r²SCAN run on Bi3OsO7 in P21, #4 finished: mean Bader charge (Bi) = 1.98 e, mean Bader charge (Os) = 2.34 e, mean Bader charge (O) = -1.18 e
r²SCAN+rVV10 run on Sr2Zn2Bi3 in C2/m, #12 finished: mean Bader charge (Sr) = 1.38 e, mean Bader charge (Zn) = 0.20 e, mean Bader charge (Bi) = -1.05 e
r²SCAN run on Ca2Cu3ZnGe4 in P-4m2, #115 finished: mean Bader charge (Ca) = 1.41 e, mean Bader charge (Cu) = -0.29 e, mean Bader charge (Zn) = 0.12 e, mean Bader charge (Ge) = -0.52 e
r²SCAN run on SrAg(SO4)2 in P-1, #2 finished: mean Bader charge (Ag) = 1.19 e, mean Bader charge (Sr) = 1.73 e, mean Bader charge (S) = 4.05 e, mean Bader charge (O) = -1.38 e